First-principles data

Q: What does DFT (r2SCAN) give for Si on the Cu site at the (112)[1-10] symmetric tilt grain boundary in θ-CuAl2 (solute on the roomiest Cu site, 0.83 nm² of boundary per solute atom) (remark: not checked against measurements)?
A: The segregation energy from substitutional solution in the CuAl2 bulk (negative when the solute is bound) is 0.27 eV.